BiKSTe (R3m)
functional: DFT-PBEsol
me*: 0.16 m₀

Pb4GeSe5 (I4)
functional: GLLB-SC
me*: 0.26 m₀

PO2 (Im-3)
functional: r²SCAN+D3(BJ)
remark: doubtful
me*: 6.52 m₀

SnS2 (R-3m)
functional: rev-vdW-DF2
me*: 0.43 m₀

δ-gallium monoselenide
functional: rev-vdW-DF2
me*: 0.10 m₀
observed: GaSe (phase not stated): electron mass = 0.17 m_e (in the basal plane, direct-gap conduction band minimum)

RbAg2TlSe2 (C2/m)
functional: DFT-PBEsol
remark: doubtful: the gap is so narrow that the bands may be inverted
me*: 0.09 m₀

ordered Ga0.5Al0.5Se0.875S0.125 (P3m1)
functional: DFT (LDA)
me*: 0.22 m₀

1T-HfSe2 (P-3m1), +3% uniaxial strain along [0001]
functional: HSE06+D3
me*: 0.46 m₀

strontium aluminum niobate (Fm-3m), uniaxial strain ε = +3.6% along [111]
functional: GLLB-SC
me*: 1.17 m₀

ordered In0.375Ga0.5Al0.125P (Pm)
functional: DFT (r2SCAN)
me*: 0.15 m₀

ordered Rb0.5K0.5CO (Cmcm), uniaxial strain ε = +1.5% along [010]
functional: DFT-PBEsol
me*: 0.65 m₀

thiocarbamide (P21/c), under 4 GPa pressure
functional: HSE06+D3
remark: doubtful
me*: 1.35 m₀

CdAgCsS2 (P2/c)
functional: OFR2
me*: 0.36 m₀

InKS2 (C2)
functional: DFT (r2SCAN)
me*: 0.38 m₀

SrBa2S3 (P-3m1)
functional: MN15-L
me*: 0.45 m₀

ordered Zr0.75Ti0.25O2 (I-42m), (001)-plane biaxial strain: +0.8%
functional: mBJ
remark: doubtful
me*: 3.02 m₀

ordered Mg0.5Zn0.5GaAlO4 (Imm2), (001)-plane biaxial strain: -0.5%
functional: DFT (r2SCAN)
me*: 0.33 m₀

C2H6Cl5TaTe (Cmc21), under 4 GPa pressure
functional: rVV10
remark: doubtful
me*: 2.76 m₀

Sb2S3 (R-3c), on the lattice of Sb2Se3
functional: DFT-PBEsol
me*: 0.25 m₀

BiLuO3 (R3c)
functional: optB88-vdW
me*: 0.73 m₀

CsCaClBr2 (Cmcm)
functional: DFT (r2SCAN)
me*: 0.70 m₀

ZnCu2Ca2O2S2 (I4/mmm), (100)-plane biaxial strain: -3%
functional: DFT (r2SCAN)
me*: 0.28 m₀

Zn5Hg2S7 (I-4m2), (001)-plane biaxial strain: -1%
functional: hybrid DFT (HSE06)
me*: 0.21 m₀

magnesium orthogermanate (Fd-3m)
functional: hybrid DFT (HSE06)
me*: 0.34 m₀

PbCdO2 (Pmm2), under 8 GPa pressure
functional: r²SCAN+D3(BJ)
me*: 0.40 m₀

C4H12P10S8 (P-1), under 2 GPa pressure
functional: r²SCAN+rVV10
me*: 1.24 m₀

Hf4ZrS9Se (P3m1)
functional: TASK
me*: 0.78 m₀

C6H5FN2O2 (P21/c)
functional: HSE06+D3
remark: doubtful
me*: 2.96 m₀

ordered Ba0.75Ca0.25Te0.5Se0.5 (Imm2)
functional: AM05
me*: 0.35 m₀

CdGa2SiAs4 (I-42m)
functional: TASK
me*: 0.09 m₀

C2HgN2Se2 (C2/m)
functional: GLLB-SC
me*: 0.69 m₀

C6Cl2N2S4 (P21/c), under 4 GPa pressure
functional: rVV10
me*: 0.93 m₀